DFT results

a-InGaO (In:Ga = 1:5), O atom (bonded to 3 Ga; 2.77 Å from the defect) at an O vacancy (charge 0; the missing O was bonded to 3 Ga; nearest metals Ga at 1.4 Å, Ga at 1.7 Å, Ga at 2.1 Å, Ga at 3.1 Å and Ga at 3.6 Å) / r2SCAN meta-GGA (remark: such values missed their lab check; a learned potential made the glass; the sign means little, as η is near 1) / ¹⁷O quadrupole coupling C_Q (eQV_zz/h): -2.73 MHz / asymmetry parameter η of the electric field gradient tensor: 0.91
bare bixbyite Sc2O3(111), reaction Sc(Me2amd)2* + H(Me2amd)(g) → Sc(Me2amd)3* + H* (on O) (Me2amd = N,N'-dimethylacetamidinate) at a top Sc atom (originally bonded to 5 O), 1.67 nm² cell / HSE06-D3(BJ)//r2SCAN+rVV10 (remark: not checked against measurements; a state may be metastable) / reaction energy of the ligand's uptake: -0.24 eV
α-aluminium oxide, Ca on the Al site, charge +1, spin 1, about C1 symmetry, nucleus: Al with 6 O at 1.85 to 1.97 Å, 1.87 Å from the atom with the most spin / r2SCAN on HSE06 geometries / aluminum-27 nuclear quadrupole coupling eQV_zz/h: 1.17 MHz / atomic spin population (Voronoi partitioning): -0.004 electrons
BH₃* → BH₂* + H* on Mo(321) precovered with 3.6 N(CH₃)₂/nm², slab area 1.11 × 10⁻¹⁴ cm² per cell / r2SCAN+rVV10//rev-vdW-DF2 (remark: not checked against measurements; the layer rearranges into a higher form than its reference, and a lower one may exist) / reaction energy relative to isolated adsorbed species, without coadsorbate interactions: -0.68 eV
hydroxylated monoclinic HfO2(001), with 7.6 bridging OH per nm², then modified (OH replaced by F: 0.9 per nm²), recoil ejection of F from the surface, kick along the outward normal to the F atom, which has 2 F-Hf bonds to the surface and lies 0.60 Å below the highest atom, 1.06 nm² cell at 0 K, one trajectory after a recoil of 9.518 eV / r2SCAN molecular dynamics (remark: the fragment may still share charge with the slab where its flight was stopped) / vertical rise Δz of F at 48.25 fs: 3.56 Å / vertical rise Δz of F at 57.25 fs: 4.07 Å
dysprosium(III) oxide (Dy₂O₃) in No. 206, Zr on the Dy site, Wyckoff 8a site with 6 O neighbours, mean distance 2.28 Å, chemical potentials set to the elemental phases / rev-vdW-DF2 with HSE06 band edges (remark: the guest's 4f shell is frozen; not checked against measurements) / formation energy with the Fermi level at midgap: -0.58 eV
a free-standing (001) film of 6 cation layers cut from monoclinic (P21/c) Hf0.5Zr0.5O2, Hf and Zr in alternate planes, 2×1 cell, bare, doped with 1 Ce for Hf per 53 Å² cell, dopants in the middle layers / one-shot HSE06 on r2SCAN+rVV10 orbitals and geometries (remark: not checked against measurements; the k-mesh can miss a band edge) / IP at the higher-vacuum-level face (pre-doping): 8.62 eV / vacuum level minus VBM at the face whose vacuum level was lower before doping: 8.12 eV / χ at the face whose vacuum level was higher before doping: 4.15 eV / EA, face with the lower undoped vacuum level: 3.65 eV / calculated electronic band gap (counting any surface states): 4.5 eV
Sc-doped polar orthorhombic HfO₂ (Pca2₁) with Sc on 12.5% of cation sites and charge-compensating vacancies on 3.12% of O sites, (001) film, 0% biaxial strain, one Hf₂₈Sc₄O₆₂ SQS, lowest-barrier unconstrained switching path found, 32 f.u. / r2SCAN+rVV10 / volume per cation at the transition state: 33.61 Å^3 / calculated electronic band gap (at the transition state): 4.1 eV
polar orthorhombic ZrO₂ (space group Pca2₁), film constrained in plane to the (101) net of the polar phase, biaxially strained by -3%, in its own energetically favored orientation / r2SCAN+rVV10 (remark: not checked against measurements) / smallest pseudocubic lattice constant: 4.909 Å / pseudocubic lattice parameter bpc, with apc ≤ bpc ≤ cpc: 5.075 Å / longest pseudocubic lattice parameter: 5.271 Å
am-In₂O₃, O atom (bonded to 4 In at 2.14 to 2.39 Å), pristine, quenched model 5 / r2SCAN meta-GGA (remark: such values missed their lab check; a learned potential made the glass) / ¹⁷O quadrupole coupling C_Q (eQV_zz/h): 2.47 MHz / asymmetry parameter η of the electric field gradient tensor: 0.40
In-Ga-Zn oxide (amorphous, 3:1:1 metal atomic ratio), Ga atom (bonded to 5 O; 3.77 Å from the defect) at an O vacancy with one H 2.8 Å away (charge -1; as H on metal; the missing O was bonded to 3 In; the metals nearest to the vacant site are In at 1.6 Å, In at 1.8 Å, In at 2.3 Å, In at 3.2 Å and Ga at 3.6 Å) / LAK on r2SCAN geometries (remark: such values missed their lab check; a learned potential made the glass; it may ionize in a larger cell; metals trap two of the electrons, and in HSE06 such forms are almost never as stable as charge +1) / ⁷¹Ga quadrupolar coupling constant C_Q: -25.2 MHz
transition state for diffusion of B into the Al-terminated γ-TiAl(110) surface, indices of the four-atom cell, 1.5 B atoms/nm², between its most stable site on the surface and that up to 2.15 Å deep / rev-vdW-DF2 / B height above the topmost atoms of the clean surface: -1.92 Å / nearest-neighbor B–Al distance: 2.01 Å / nearest-neighbor B–Ti distance: 2.02 Å / Bader charge on B: -2.35 e
the gas-phase reaction Ag(iPr-amd) + H2O → Ag(OH) + HiPr-amd, iPr-amd: N,N'-diisopropylacetamidinato / transition-state theory on ωB97M-V//PBE0-D3(BJ) (remark: not checked against measurements; the saddle lies below the separated products; the reactants first form a complex; the barrier from the reactants' complex may be much higher) / log10(k′/s⁻¹), with k′ the pseudo-first-order rate constant at 100 Pa co-reactant and 200 °C: 2.4
MgO in Fm-3m, N on O's site next to Ti on Mg's site, charge 0, spin 1/2, about C4v symmetry, nucleus: O with 5 Mg at 2.09 to 2.14 Å and 1 Ti at 2.13 Å, 2.13 Å from the atom with the most spin, mean of 4 alike / r2SCAN on HSE06 geometries (remark: in a test radical the isotropic part was over 25% off the all-electron value) / ¹⁷O isotropic hyperfine coupling constant: -2.54 MHz / ¹⁷O dipolar hyperfine coupling T (A∥ = a_iso + 2T): -3.72 MHz
reaction Al(EtCp)I* → AlI* + (EtCp)* on Al/Co-terminated CoAl(110) / harmonic transition-state theory on RPBE//rev-vdW-DF2 (remark: an adsorbate's ring lies on the surface, and has nearly left its metal) / lg(k_fwd/s⁻¹) at 200 °C: 9.5 / lg(k_fwd/s⁻¹) at 300 °C: 10.1 / lg(k_fwd/s⁻¹) at 400 °C: 10.5
scission of surface-bound Ti(CH₃)₂ into surface-bound Ti(CH₃) and CH₃ on the Si/Ti termination of Ti₅Si₃(0001) / rev-vdW-DF2 (remark: this method missed its lab check; the program warned about an electronic state) / barrier height from the adsorbed reactant to the transition state: 0.62 eV